1. jeremejevite Al₆(BO₃)₅F₃, CB electrons: HSE06 with spin–orbit coupling thermopower at room temperature for a doping level of 1e+21 cm⁻³ -12 uV/K
2. copper magnesium tin sulfide (Cu₂MgSn₃S₈) [R3̄m], p-type conduction: HSE06 with spin–orbit coupling thermopower at room temperature for a doping level of 1e+18 cm⁻³ 679 uV/K, thermopower at room temperature for a doping level of 1e+19 cm⁻³ 481 uV/K, thermopower at room temperature for a doping level of 1e+20 cm⁻³ 287 uV/K, thermopower at room temperature for a doping level of 1e+21 cm⁻³ 113 uV/K
3. barium nickel nitride (BaNiN₃) [C2/m], CB electrons: HSE06 with spin–orbit coupling thermopower at room temperature for a doping level of 1e+18 cm⁻³ -665 uV/K, thermopower at room temperature for a doping level of 1e+19 cm⁻³ -467 uV/K, thermopower at room temperature for a doping level of 1e+20 cm⁻³ -273 uV/K, thermopower at room temperature for a doping level of 1e+21 cm⁻³ -103 uV/K
4. LiYSiO4 [P21/c], electrons: r2SCAN with spin–orbit coupling thermopower at room temperature for a doping level of 1e+21 cm⁻³ -13 uV/K
5. CaInF5 [C2/c], holes: HSE06 with spin–orbit coupling thermopower at room temperature for a doping level of 1e+21 cm⁻³ 146 uV/K
6. TlH₅P₂O₈ [C2/c], p-type conduction: HSE06 with spin–orbit coupling thermopower at room temperature for a doping level of 1e+18 cm⁻³ 628 uV/K, thermopower at room temperature for a doping level of 1e+19 cm⁻³ 431 uV/K, thermopower at room temperature for a doping level of 1e+20 cm⁻³ 241 uV/K, thermopower at room temperature for a doping level of 1e+21 cm⁻³ 97 uV/K
7. K3B6O10Cl [R3m], holes: HSE06 with spin–orbit coupling (remark: The holes are so heavy that they may hop rather than move in bands, which the calculation assumes) thermopower at room temperature for a doping level of 1e+18 cm⁻³ 784 uV/K, thermopower at room temperature for a doping level of 1e+19 cm⁻³ 585 uV/K, thermopower at room temperature for a doping level of 1e+20 cm⁻³ 387 uV/K, thermopower at room temperature for a doping level of 1e+21 cm⁻³ 189 uV/K
8. YSb3S6 [P21/m], holes: HSE06 with spin–orbit coupling thermopower at room temperature for a doping level of 1e+21 cm⁻³ 12 uV/K